Calculated properties

* YMnRu (Imma): r²SCAN EFG tensor eigenvalue V_zz for Ru -4.76 ×10²¹ V/m², quadrupole asymmetry parameter for ruthenium 0.39, magnitude of the Ru quadrupole coupling constant 53.0 MHz, max. NQR freq. (Ru) 15.4 MHz
* La4Pt3Zn (Pmm2): r²SCAN d_NN(Pt–Zn) 2.79 Å, d_NN(La–Pt) 2.98 Å
* tetragonal TlBa2AcF8 (I-4m2, No. 119): r²SCAN in-plane electron effective mass m*_ab 1.0 m0, effective mass of electrons along the crystallographic c axis 20 m0
* monoclinic CsFeZrSe3 (P2_1/m, No. 11): r2SCAN+rVV10 per-atom electron population of the occupied Cs(5p) states 6.0, VBM-referenced center of mass of the occupied Cs 5p partial DOS -9.33 eV, per-atom electron population of the occupied Fe(3d) states 6.6, VBM-referenced center of mass of the occupied Fe 3d partial DOS -2.60 eV, per-atom electron population of the occupied Zr(4d) states 2.8, per-atom electron population of the occupied Se(4p) states 4.8
* monoclinic BaFeN3 (C2/m, No. 12): r²SCAN resistivity × MFP, worst axis 536 ×10⁻¹⁶ Ω m²
* tetragonal CrThN2 (P4/mmm, No. 123): HSE calculated bandgap 0.00 eV
* Na3SeF (Pm-3m): r²SCAN hull distance 17 meV per atom, cohesive energy E_c 3.25 eV atom⁻¹, theoretical density 3.09 g cm⁻³
* tetragonal Ti4PdIn5 (P4/mmm, No. 123): r²SCAN average Bader volume per Ti atom 14.1 Å³, average Bader volume per Pd atom 18.0 Å³, average Bader volume per In atom 22.8 Å³
* monoclinic NaCu4F8 (C2/m, No. 12): r2SCAN+U calculated bandgap 0.00 eV
* rhombohedral Ta4NbSn2 (R-3m, No. 166): r²SCAN ω_p 3.36 eV, √⟨v_F²⟩ 3.53 ×10⁵ m/s, electrical resistivity times electron MFP 16.9 ×10⁻¹⁶ Ω m², minimum plasma energy ħω_p 3.18 eV, largest principal plasma frequency 3.44 eV, resistivity–mean free path product along the best axis 15.8 ×10⁻¹⁶ Ω m²
* In3Ga2Bi (Pn-3m): r²SCAN volume per atom 27.1 Å^3/atom
* Y6C2AsS3 (C2/m): r²SCAN d_NN(Y–C) 2.52 Å, d_NN(Y–S) 2.73 Å, d_NN(Y–As) 2.76 Å
* monoclinic SrYCuS3 (P2_1/m, No. 11): r²SCAN b-axis hole effective mass 0.51 m0, m*_h (5° off [101]) 18 m0
* ZrFeGe2 (P4/nmm): r²SCAN highest spin moment in any atom-centred sphere 2.89 Bohr magnetons
* LaCu6P2 (P4/mmm): r²SCAN volume per atom 14.6 Å^3/atom
* hexagonal PtAlO2 (P6_3/mmc, No. 194): r²SCAN calculated band gap with SOC 0.00 eV
* trigonal RbPmMgBr6 (P-31c, No. 163): r2SCAN+rVV10 in-plane electron effective mass m*_ab 2.0 m0, effective mass of electrons along the crystallographic c axis 6.1 m0
* tetragonal YCo2As2 (P4/nmm, No. 129): r²SCAN unscreened Drude plasma energy 4.04 eV, minimum principal-axis bare plasma energy ħω_p,min 2.67 eV, energy of the lowest plasmon mode 18.70 eV, solar absorptance at zero transmittance 49 %, visible transmittance T_vis at a film thickness of 10 nm 30 %, spectral width of the indefinite-permittivity range 0.00 eV
* orthorhombic Ca3Ga2Si2 (Immm, No. 71): r²SCAN smallest gallium–gallium separation d_min 2.41 Å, d_NN(Ga–Si) 2.44 Å, d_NN(Ca–Ga) 3.11 Å
* MoO3 (P63): r²SCAN d_NN(Mo–O) 1.76 Å
* Fe2RhCu (I4/mmm): r²SCAN N(E_F) 0.53 per eV per atom
* Ba2TmSbO6 (Fm-3m): r²SCAN effective mass of electrons 0.40 m0
* hexagonal cobalt monogermanide (CoGe) (P6_3/mmc, No. 194): r²SCAN Bader partial charge averaged over Co sites -0.16 e, Bader partial charge averaged over Ge sites 0.16 e
* BaNi(SeO4)2 (R-3): r2SCAN+U in-plane electron effective mass m*_ab 0.51 m0, effective mass of electrons along the crystallographic c axis 0.65 m0